DFT results

According to DFT-PBEsol, the band of the scissor of PH2 bonded to Si (one mode per cell) at the reacting site after the step PH3(g) → PH2* + H* (at the two atoms of one dimer (bare Si and bare C)) on clean Si(001)-(2×1) surface (A_cell = 2.4 nm²) (remark: the product may have lower forms) has a harmonic wavenumber of 1023 1/cm. According to RPBE at r²SCAN's lattice, a carbon–magnesium defect pair (C_Si–Mg_Si) in alpha-quartz SiO2 in P3221, No. 154 (charge -2, C1 symmetry, local vibrational mode: the highest of 4, mainly a stretch of O-C) (remark: its lab check passed, but had no case like this) has a harmonic wavenumber of 1375 1/cm. At the HSE06 at r²SCAN's lattice level, Al on Si's site next to interstitial F in 4H-SiC in P63mc (4H polytype, charge 0, Cs symmetry, local vibrational mode: the highest of 4, mainly a stretch of C-F) (remark: may lie within the host's longitudinal optical band) shows a harmonic wavenumber of 1022 1/cm. According to r²SCAN+rVV10, a gain peak (mostly the N-H stretch of hydrogen-bonded NH bonded to two Si) in the infrared difference spectrum (after less before, reacting groups only, field normal to the surface, 20 cm-1 line width) of the step N-HfCl3* + NH3 → N-HfCl2(NH2)* + HCl (earlier: HfCl4 binds at N-H and loses Cl as HCl) on NH2/NH-terminated β-Si3N4(0001) (6.0 NH2 nm⁻², 6.0 NH nm⁻²) (A_cell = 1.5 nm²) (remark: such values missed their lab check in r2SCAN+rVV10; the product may have lower forms) has a harmonic wavenumber of 3103 1/cm. According to r²SCAN+rVV10, a gain peak (mostly the O-H stretch of hydrogen-bonded OH bonded to two Al and Hf; the lower in wavenumber of 2 such) in the infrared difference spectrum (after less before, reacting groups only, field normal to the surface, 20 cm-1 line width) of the step O-H* + HfCl4 → O-HfCl3* + HCl on hydroxyl-covered (0001) face of alpha-Al2O3 with 15.3 bridged OH groups/nm² (A_cell = 1.4 nm²) (remark: such values missed their lab check in r2SCAN+rVV10; the product may have lower forms) has a harmonic wavenumber of 3372 1/cm. According to RPBE at r²SCAN's lattice, an oxygen self-interstitial in hafnium zirconium oxide (HfZrO4) in Pc, No. 7 (polar orthorhombic phase, Hf and Zr in alternate (001) planes, charge 0, at a 3-fold site of O, C1 symmetry, local vibrational mode: the only one, mainly a stretch of O-O) (remark: its lab check passed, but had no case like this; the structure may be metastable in r2SCAN) has a harmonic wavenumber of 908 1/cm. At the RPBE at r²SCAN's lattice level, an interstitial nitrogen atom in monoclinic HfO2 in P21/c, No. 14 (charge +3, C1 symmetry, local vibrational mode: the highest of 3, mainly a stretch of O-N) (remark: its lab check passed, but had no case like this) shows a harmonic wavenumber of 1222 1/cm.